First-principles data

formula  symmetry  case  functional  remark  result
VFeB<sub>2</sub>(010)  Amm2, no. 38  9.0 Å slab  PBE  -  electronic density of states near the Fermi level (within about 0.2 eV) 0.644 states/eV per atom; spin polarisation near the Fermi level -1.06 %; maximum spin magnetic moment on a single atom 1.797 μ_B
Sb<sub>2</sub>S<sub>3</sub>  R-3m, no. 166  arsenic-for-sulfur substitution (3-fold site), sublattice concentration 1/21  LDA  -  substitution energy E<sub>sub</sub> 0.90 eV
SnZnSe<sub>2</sub>  R3m, no. 160  -  SevenNet-l3i5+D3(BJ) (machine-learned potential)  -  elastic stiffness coefficient c<sub>44</sub> 5.37 GPa; Poisson's ratio (Hill) 0.363
ordered Sn<sub>0.5</sub>Ge<sub>0.5</sub>S  -  aluminum-for-tin substitution in a sheet, doped with 12.5% aluminum  LDA  doubtful  M<sub>tot</sub> per cell 0.000 μ_B; maximum spin magnetic moment on a single atom 0.000 μ_B